Simulation summary

Compound; Space group; System; Method; net magnetic moment μ [Bohr magnetons per atom]
potassium manganese trichloride (KMnCl₃); Pm-3m; -3% biaxial strain parallel to (111), zero out-of-plane strain; DFT-PBEsol; 0.00
CoCu₁₁; C2/m; -; r2SCAN+rVV10; 0.16
CrP₂Se₆; R3; -3% (0001) biaxial strain; rev-vdW-DF2; 0.23
Ti₂IrRhCo₂Al₂; P-4m2; -; PBEsol+SOC; 0.24
MnFeSe2F2; Pm; -; r2SCAN-L; 1.22
CaFeSb₂O₆; R3; -; PBEsol+SOC; 0.40
V₄SiSe₈; F-43m; -; optB86b-vdW; 0.51
MnAg₂Sn; Fm-3m; -; MS2; 1.07